Simulation summary

r2SCAN+rVV10 gives the reaction Y-O + NH3 → Y-NH2 + H-O of one molecule with one Y-O bond in a-Y<sub>2</sub>O<sub>3</sub> (for one 2.44 Å bond chosen as representative, with 6 O around the Y under attack and 4 Y around the leaving O, at 100°, 106° and 142° to the bond) (remark: this method missed its lab check on reaction energies; a learned potential made the glass; other bonds change too; the search is unsure in glasses with a metal; the attacked bond doesn't fully break; counted from a lower form of the glass) an energy change on reaction, starting from the free gas and the gas-free glass (negative when favoured) of 0.45 eV.

optB88-vdW//rev-vdW-DF2 gives the reaction AlH(CH3)2I* + Cu* → Al(CH3)2I* + CuH* on Al/Cu-terminated η2-CuAl(001) (axes b < c < a) (remark: this method puts whole depositions too far uphill) a surface reaction energy ΔE, each adsorbate in its own cell of -0.44 eV.

r2SCAN+rVV10 predicts that the reaction Si-CH3 + H2S → Si-SH + CH4 of one molecule with one Si-CH3 bond in porous OSG (SiCOH) network of composition Si<sub>27</sub>C<sub>18</sub>O<sub>45</sub>H<sub>54</sub> with three Si atoms for every two methyl groups (at one 1.84 Å bond picked as typical, with the attacked Si bonded to O at 1.62, O at 1.62, O at 1.64 and C at 1.84 Å, and the leaving C to H at 1.09, H at 1.09, H at 1.10 and Si at 1.84 Å at angles of 111°, 111° and 111° to the bond) (remark: this method missed its lab check on reaction energies; the glass is a bond-switching model) has an E<sub>products</sub> − E<sub>reactants</sub> (free molecule and empty glass as reactants, byproduct removed to the gas phase) of -0.65 eV.

HSE06-D3(BJ)//r2SCAN+rVV10 gives the ligand transfer F* + BCl3 → Cl* + BFCl2, which hands Cl to a top In atom (originally bonded to 6 F; already with 2 Cl in place of as many F) on InF<sub>3</sub>(01-12) facet (1.17 nm² surface cell) (remark: not checked against measurements; a state may be metastable) a net reaction energy including product desorption, relative to the separated reactants, for the lowest-energy surface form found of -0.57 eV.

r2SCAN+rVV10//rev-vdW-DF2 gives the decomposition of surface-bound CH<sub>3</sub>OH to surface-bound CH<sub>2</sub>OH and H on Ru(0001) with 11.8 coadsorbed F atoms per nm² (surface cell area 1.02 nm²) (remark: not checked against measurements; the layer rearranges into a higher form than its reference, and a lower one may exist) a surface reaction energy ΔE, each adsorbate in its own cell of 1.47 eV.

rev-vdW-DF2//r2SCAN+rVV10 gives the etch step (*Ge)GeCl3 → *GeCl + GeCl2(g) (GeCl2 leaving; once the site has reacted with 2 HCl) on Ge(100)-(2×1), with one H on each dimer atom (1.28 nm² cell) (remark: not checked against measurements; may include the relief of strain in an etched pit) an energy change to the adsorbed products prior to desorption of 0.30 eV.

RPBE//rev-vdW-DF2 predicts that the surface step Al(Me-amd)(C<sub>2</sub>H<sub>5</sub>)<sub>2</sub>* → Al(C<sub>2</sub>H<sub>5</sub>)<sub>2</sub>* + Me-amd* on the Al/Ru-terminated RuAl(110) surface (Me-amd: N,N'-dimethylacetamidinate) (remark: this method puts whole depositions too far uphill) has a surface reaction energy ΔE, each adsorbate in its own cell of -0.58 eV.

optB88-vdW//rev-vdW-DF2 predicts that the reaction SiH3CH3* → SiH2CH3* + H* on Si-terminated tetragonal MoSi2(112) precovered with 2.4 (CH3)3CN per nm² (1.65 nm² cell) (remark: not checked against measurements) has a surface reaction energy ΔE, each adsorbate in its own cell of -0.59 eV.

r2SCAN+rVV10//rev-vdW-DF2 gives the reaction Ir(CH2CH)(acac)* → Ir(acac)* + CH2CH* on Ir(100) (acac: acetylacetonate) (remark: this method puts whole depositions too far uphill) a surface reaction energy ΔE, each adsorbate in its own cell of -0.29 eV.

r2SCAN+rVV10 gives the reaction Hf-O + H2S → Hf-SH + H-O of one molecule with one Hf-O bond in a-HfSiO<sub>4</sub> (one bond chosen for a low-lying TS, d(Hf–O) = 2.09 Å, ∠Hf–O–Hf = 97° and 151° from this bond, 6 O on the attacked Hf, 3 Hf on the leaving O) (remark: this method missed its lab check on reaction energies; a learned potential made the glass; other bonds change too; the search is unsure in glasses with a metal; the attacked bond doesn't fully break) an energy change on reaction, starting from the free gas and the gas-free glass (negative when favoured) of -0.38 eV.

r2SCAN+rVV10 predicts that the etch step (*Si)2(*SiCl)SiCl + Cl(g) → (*Si)2SiCl2 + *SiCl• (Cl• breaking the Si-Si dimer bond; biaxially strained by +2%) on (2×1)-reconstructed Si(100) carrying one Cl on every dimer atom (1.23 nm² surface cell) (remark: not checked against measurements; the product isn't quite the equation's; without the halogen atom's spin-orbit coupling) has a reaction energy relative to the separated reactants, at the most favorable site found of -1.89 eV.

r2SCAN+rVV10 predicts that the etch step *Zr + *OH + HCl(g) + H2O(g) → *Zr-Cl + H2O(g) + H2O(g) (HCl turning OH into H2O, with H2O as the proton's relay) on hydroxylated m-ZrO<sub>2</sub>(001), bridging OH 7.5 nm⁻² (1.07 nm² surface cell) (remark: not checked against measurements) has an E<sub>rxn</sub> (non-interacting products minus non-interacting reactants) of 0.22 eV, a net energy change from separated reactants to separated products at the best site located of 0.01 eV and a reaction energy ΔE<sub>r</sub> (free reactants to adsorbed products, desorption excluded) of -1.78 eV.

PBE0-D3(BJ) on r2SCAN+rVV10 geometries predicts that the reaction Si-C + CH3OH → Si-OCH3 + H-C of one molecule with one Si-C bond in SiBCN (amorphous, 8 at% H, model formula Si<sub>28</sub>B<sub>24</sub>N<sub>54</sub>C<sub>8</sub>H<sub>10</sub>) (scission of a representative 1.9 Å bond, with 2 N and 2 C around the attacked silicon and 2 B and 2 Si around the leaving carbon, whose other bonds lie 95°, 115° and 130° from it) (remark: the same calculation in r2SCAN+rVV10 missed its lab check on reaction energies; the glass is a bond-switching model; other bonds change too; this glass's gap and easiest reactions may be those of defects; the attacked bond doesn't fully break) has an energy change on reaction, starting from the free gas and the gas-free glass (negative when favoured) of 2.33 eV.

r2SCAN+rVV10//rev-vdW-DF2 predicts that the I-loss step SiI<sub>2</sub>CH<sub>3</sub>* → SiICH<sub>3</sub>* + I* on the ScSi(010) slab (Sc/Si-terminated, bulk cell edges c < a < b) (remark: not checked against measurements) has a surface reaction energy ΔE, each adsorbate in its own cell of 0.71 eV.

PBE0-D3(BJ) on r2SCAN+rVV10 geometries gives the reaction Mg-O + NH3 → Mg-NH2 + H-O of one molecule with one Mg-O bond in a-CaMgSi<sub>2</sub>O<sub>6</sub> (lowest of all such bonds tested) (remark: the same calculation in r2SCAN+rVV10 missed its lab check on reaction energies; a learned potential made the glass; the search is unsure in glasses with a metal; the attacked bond doesn't fully break) an energy change on reaction, starting from the free gas and the gas-free glass (negative when favoured) of 0.17 eV.

r2SCAN+rVV10//rev-vdW-DF2 predicts that the dissociation of adsorbed Ta(CH<sub>3</sub>O)(NH<sub>2</sub>) to adsorbed Ta(NH<sub>2</sub>) and CH<sub>3</sub>O on N-terminated ε-TaN(10-11) (remark: this method puts whole depositions too far uphill) has a surface reaction energy ΔE, each adsorbate in its own cell of 0.17 eV.

r2SCAN+rVV10//rev-vdW-DF2 predicts that adsorbed Ti(CH<sub>3</sub>)Cl<sub>3</sub> + adsorbed Al → adsorbed Ti(CH<sub>3</sub>)Cl<sub>2</sub> + adsorbed AlCl on Al-terminated Al<sub>3</sub>Ti(110) (remark: this method puts whole depositions too far uphill; may include the slab's own magnetism) has a surface reaction energy ΔE, each adsorbate in its own cell of -0.05 eV.

rev-vdW-DF2 predicts that CH<sub>4</sub>* → CH<sub>3</sub>* + H* on Rh(100) (remark: not checked against measurements) has a surface reaction energy ΔE, each adsorbate in its own cell of -0.12 eV.

rev-vdW-DF2 predicts that the reaction AlClF* → AlCl* + F* on Al-terminated Ni2Al3(10-11) (remark: this method puts whole depositions too far uphill) has a surface reaction energy ΔE, each adsorbate in its own cell of -0.31 eV.

optB88-vdW//rev-vdW-DF2 predicts that H elimination from adsorbed SiH<sub>2</sub>Cl<sub>2</sub> to adsorbed SiHCl<sub>2</sub> on Si-terminated IrSi(011) (lattice axes b < a < c) carrying 5.1 F/nm² (surface cell area 1.57 nm²) (remark: not checked against measurements; it may split as it lands) has a surface reaction energy ΔE, each adsorbate in its own cell of -1.16 eV.

optB88-vdW//rev-vdW-DF2 predicts that the reaction Si2H6* + Cl* → SiH3SiH2* + HCl* on Ni-terminated δ-Ni2Si(100) (axes b < a < c) precovered with 5.7 Cl per nm² (surface cell area 1.05 nm²) (remark: not checked against measurements; the layer rearranges into a higher form than its reference, and a lower one may exist; it may split as it lands; an adsorbed state may be short-lived; an adsorbate has partly split) has a surface reaction energy ΔE, each adsorbate in its own cell of 0.11 eV.

r2SCAN+rVV10 predicts that the reaction O-H* + O-Co(iPr-amd)* → (O)2Co* + HiPr-amd (later ligand exchange; following O-H* + Co(iPr-amd)2 → O-Co(iPr-amd)* + HiPr-amd; the grafted Co is bonded to one O of the surface; iPr-amd = N,N'-diisopropylacetamidinato) on amorphous SiO<sub>2</sub> with a surface OH concentration of 4.1 per nm² (1.45 nm² surface cell) (remark: not checked against measurements; its electronic state is in doubt; may be largely strain; one patch of a glass that a learned potential made; the initial surface has a lower form; the reference surface isn't in its lowest form) has a reaction energy to the separated products of 1.36 eV and a ΔE<sub>r</sub> to the adsorbed product state, prior to desorption of -0.95 eV.

PBE0-D3(BJ) on r2SCAN+rVV10 geometries predicts that the reaction Te-O + HF → Te-F + H-O of one molecule with one Te-O bond in a-TeO<sub>2</sub> (single reaction site picked for a low TS: breaking bond 1.89 Å, first shell of attacked Te 4 O, first shell of leaving O 2 Te, angle at leaving atom 107°) (remark: the same calculation in r2SCAN+rVV10 missed its lab check on reaction energies; a learned potential made the glass) has an energy change on reaction, starting from the free gas and the gas-free glass (negative when favoured) of -0.39 eV.

RPBE//rev-vdW-DF2 gives the reaction Ti(CH3)2Cp2* + H* → Ti(CH3)Cp2* + CH4* on Si-terminated C49-TiSi2(021) (axes a < c < b) (remark: this method puts whole depositions too far uphill) a surface reaction energy ΔE, each adsorbate in its own cell of -0.50 eV.